First-principles data

Formula  System  Functional  Remark  Classical barrier for electron capture at charge state -1 (configuration-coordinate diagram) [eV]
monoclinic HfO2  point defect Cd_Hf, net spin moment: 1 μB for charge -1, 0 μB for charge -2  DD-r2SCAN  one charge is never the lowest (negative U); such barriers missed their lab check, and real ones can be far lower  2.24